Compound	Space group	Theory	Result
SrAg2Si2	P4/nmm	r2SCAN	states at the Fermi level per eV per atom of its element (Sr 4d) 0.32; states at the Fermi level per eV per atom of its element (Ag 4d) 0.092; states at the Fermi level per eV per atom of its element (Si 3p) 0.52
Ag<sub>2</sub>La<sub>4</sub>N	C2/m, #12	r2SCAN	electrons per atom (filled shells, La 5d) 2.0; band centre from the Fermi level (filled shells, La 5d) -1.56 eV; electrons per atom (filled shells, La 4f) 0.1; band centre from the Fermi level (filled shells, La 4f) -1.72 eV; electrons per atom (filled shells, Ag 4d) 9.7; band centre from the Fermi level (filled shells, Ag 4d) -5.14 eV